Within optB88-vdW, the point defect Ga_Al (site 1 of 5) in trigonal InAl5P4Sb2 [P3m1] (site fraction 1/15) (remark: doubtful: it includes the strain energy of another functional's geometry) is found to have a ΔE_sub of 0.73 eV. A neutral S vacancy (next to 1 Cd and 3 Zn) in Cd2ZnSSe2 [P3m1] (36-atom cell, from the pure elements) was studied in r²SCAN+SOC (remark: doubtful: it includes the strain energy of another functional's geometry), where its defect formation energy equals 3.15 eV. Within EV93, the neutral point defect V_In (next to 1 In, 2 S and 1 Se) in a sheet of In2SeS (periodic cell with 32 atoms) is found to have a total magnetic moment per cell of 1 μB and a max. atomic spin moment m_s of 0.095 μB. The point defect Nb_Ta in L12 TaIr3 [Pm-3m] (site fraction 1/8) was studied in r²SCAN, where its unit-cell parameter a equals 3.905 Å, its average nearest-neighbor distance at the 12-coordinate dopant site equals 2.760 Å and its per-atom volume change ΔV/V_0 equals -0.010 %.